Calculated properties

compound & symmetry & system & functional & remark & heat of formation [eV/atom] \\
\hline
Hg5Se4Te & P3m1 & - & DFT-PBEsol & - & -0.17 \\
Cs$_2$YBiS$_4$ & P2/m & - & hybrid DFT (HSE06) & - & -1.41 \\
Ti$_2$ZrS$_2$Se$_4$ & P3m1 & - & rev-vdW-DF2 & - & -1.18 \\
TiNiSi2 & Cmcm & - & r2SCAN+rVV10 & - & -0.58 \\
La$_4$PdIrSn$_8$ & Cm & - & DFT-PBEsol & - & -0.75 \\
ScMn$_2$Ge$_4$ & I4/mmm & - & DFT-PBEsol & - & -0.15 \\
Co4NiCu & P3m1 & - & DFT (r2SCAN) & - & 0.04 \\
Ca$_2$CrRh$_3$ & R$\bar{3}$m & - & DFT (r2SCAN) & doubtful: it includes the strain energy of another functional's geometry & -0.33 \\
Sc$_3$Co$_4$Cu & R$\bar{3}$m & - & MS1 & doubtful: it includes the strain energy of another functional's geometry & -0.15 \\
Cu$_2$BiSbS$_2$Cl$_4$ & Amm2 & - & BEEF-vdW & doubtful: it includes the strain energy of another functional's geometry & -0.63 \\
Pb2SnZr3O9 & Cmmm & - & DFT (r2SCAN) & - & -2.65 \\
ZrGeSeTe$_3$ & Cmc2$_1$ & - & MS1 & doubtful: it includes the strain energy of another functional's geometry & -0.63 \\
Rh$_4$CuAl$_5$ & P4/mmm & - & PET-OMat-S (machine-learned potential) & - & -0.91 \\
HgTiPt$_6$ & P4/mmm & - & rMS-RPBEl & doubtful: it includes the strain energy of another functional's geometry & -0.50 \\
BeZnSeTe & I$\bar{4}$m2 & - & r2SCAN+D3(BJ) & - & -0.62 \\
HfZrVS6 & P3m1 & - & rev-vdW-DF2 & - & -1.43 \\
BaPdBi$_2$ & Cmcm & - & DFT-PBEsol & - & -0.69 \\
Pt$_2$HfGe$_2$ & I4/mmm & - & rVV10 & doubtful: it relaxed to a cell whose proportions differ from the given one's by over 8% & -0.27 \\
Sn$_2$CrTe$_6$ & C2/m & - & MS-B86bl & doubtful: it includes the strain energy of another functional's geometry & -0.15 \\
Ga2O2ClBr & Pmm2 & - & DFT (LDA) & doubtful: it includes the strain energy of another functional's geometry & -1.73 \\
Au$_4$Ag$_2$Sn$_3$ & C2/m & - & DFT-PBEsol & - & -0.08 \\
CuAuSn$_6$ & R$\bar{3}$ & - & r2SCAN-L & doubtful: it includes the strain energy of another functional's geometry & 0.09 \\
Mn$_3$Fe$_7$Ni$_2$Pd$_2$ & P4mm & - & SevenNet-0 (machine-learned potential) & - & 0.00 \\
MgAl$_2$Se$_4$ & Ima2 & C2 order & PET-OMat-S (machine-learned potential) & - & -0.94 \\